{"compound": "HfO2", "space_group": "Pca21", "system": "La on Hf's site next to Ta on Hf's site, charge -3, spin 1/2, about C1 symmetry, nucleus: Ta with 6 O at 2.00 to 2.39 Å and 1 Hf at 2.93 Å, part of the defect and with the most spin", "method": "HSE06 hybrid DFT", "remark": "transition-metal guests' couplings missed their lab check; the electron may be partly the host's own; the orbital term is left out, and may be large; the isotropic part lacks core polarization; in a test radical the isotropic part was over 25% off the all-electron value", "dipolar hyperfine coupling constant of ¹⁸¹Ta (T in A∥ = a_iso + 2T) [MHz]": 44.5}